Compound & Case & Theory & Remark & Result \\
\hline
amorphous HfO$_{2}$ film on amorphous InGa$_{3}$Zn$_{2}$O$_{8}$ & Zn atom (bonded to 1 F at 1.96 Å and 3 O at 2.02 to 2.04 Å; bonded to the added F; 2.3 Å into the amorphous InGa3Zn2O8 from the interface) at an O vacancy with added F (charge +1; 0.8 Å into the amorphous InGa3Zn2O8 from the interface) in a stack & PBEsol ΔSCF on HSE06 geometries & atoms' shifts narrowly missed their lab check; one small model of the interface; includes a wider rearrangement of the stack & core-level Zn 2p binding-energy shift (relative to the mean line inside the amorphous InGa3Zn2O8 without the defect) 0.55 eV; initial-state part of the Zn 2p shift (relative to the mean line inside the amorphous InGa3Zn2O8 without the defect) 0.31 eV; final-state (screening) part of the Zn 2p shift (relative to the mean line inside the amorphous InGa3Zn2O8 without the defect) 0.24 eV \\
amorphous In-Ga-Zn oxide (In:Ga:Zn = 1:1:2) & metal with a share of the trapped electrons at an O vacancy holding one H (charge -1; with two electrons trapped on metals) & HSE06 ΔSCF on r2SCAN geometries & not checked against measurements; a learned potential made the glass; without the cell's charged background, about 0.2 eV higher per unit of positive charge; most sites may ionize in a larger cell; some sites include a lasting rearrangement of the glass; most sites are probably less stable than at charge +1 & core-level Zn 2p binding-energy shift (relative to its element's mean in the defect-free film, mean over 6 sites where that is Zn) -0.14 eV; core-level Zn 2p binding-energy shift (relative to its element's mean in the defect-free film, lowest of 6 sites where that is Zn) -0.46 eV; core-level Zn 2p binding-energy shift (relative to its element's mean in the defect-free film, highest of 6 sites where that is Zn) 0.12 eV \\